DFT results

| formula | space group | case | theory | remark | electron effective mass [electron masses] | measured |
|---|---|---|---|---|---|---|
| Sr2TiSnO6 | Fm-3m | on the lattice of Ba2TiSnO6 | DFT (PBEsol) | - | 0.47 | - |
| GaAl3N4 | P-43m | - | PBE+D3(BJ) | doubtful: the result may have an error that comes from the set-up or the analysis | 0.35 | - |
| ScGe2SbTe5 | P3m1, no. 156 | biaxially strained by -0.75% in the (0001) plane | rev-vdW-DF2 | doubtful | 0.46 | - |
| BiSbAs2O10 | P-1, no. 2 | biaxially strained by +1% in the (100) plane | WC | - | 0.75 | - |
| GaVO4 (gallium orthovanadate) | Cmmm, no. 65 | - | r2SCAN meta-GGA | - | 0.79 | - |
| eskolaite (chromic oxide) | - | biaxially strained by +1% in the (11-20) plane | r2SCAN meta-GGA | doubtful | 2.61 | - |
| Pb5SnS4Se2 | C2/m, no. 12 | uniaxial strain ∥ [010]: +1.5% | DFT (PBE) | doubtful: the gap is so narrow that the bands may be inverted | 0.13 | - |
| cubic indium monophosphide | F-43m, no. 216 | uniaxial strain ∥ [110]: +1.5% | GLLB-SC | - | 0.07 | unstrained InP (F-43m): electron mass = 0.077 m_e (at Γ) |
| ordered ZrS1.5Se0.5 | P3m1, no. 156 | - | rev-vdW-DF2 | - | 0.68 | - |
| ordered Mg2Hf0.5Ti0.5O4 | P2221, no. 17 | - | DFT (PBEsol) | doubtful | 4.57 | - |
| ordered W0.75Mo0.25S0.5Se1.5 | Pm, no. 6 | uniaxial [010] strain of +4.5%, laterally clamped | optB88-vdW | - | 0.61 | - |
| ordered Sn0.5Si0.5C | P3m1, no. 156 | - | DFT (PBE) | - | 0.41 | - |
| ordered ZnS0.625Se0.375 | P3m1, no. 156 | - | DFT (PBEsol) | - | 0.14 | - |
| rutile GeO2 | P42/mnm | +4.5% shear strain between [110] and [001] | DFT-LDA | - | 0.26 | - |
| SrMg2P2 | P-3m1, no. 164 | with the lattice vectors of SrMg2As2 | PBEsol+D3(BJ) | - | 0.39 | - |
| GaInO3 | R32, no. 155 | uniaxial strain ∥ [0001]: -1.5% | r2SCAN meta-GGA | - | 0.21 | - |